Simulation summary

- zinc-blende GaP, pair made of Cd at the Ga position and O at the P position, charge -1, spin 1/2, about C3v symmetry, nucleus: P with 4 Ga at 2.36 to 2.38 Å, 6.08 Å from the atom with the most spin, mean of 6 alike: HSE06 hybrid DFT (remark: this charge is never the stable one; probably depends on the cell's size; the isotropic part lacks core polarization) A_iso(³¹P) 56.2 MHz, anisotropic part of the ³¹P hyperfine tensor, (A∥ − a_iso)/2 1.74 MHz
- zinc-blende InP (F-43m), P on In's site next to P on In's site, charge +1, spin 1/2, about C1 symmetry, nucleus: P with 3 In at 2.55 to 2.56 Å and 1 P at 2.63 Å, with the most spin: PBEsol on HSE06 geometries (remark: this charge is never the stable one; the isotropic part lacks core polarization; in a test radical the isotropic part was over 25% off the all-electron value) A_iso(³¹P) 784 MHz, anisotropic part of the ³¹P hyperfine tensor, (A∥ − a_iso)/2 72.6 MHz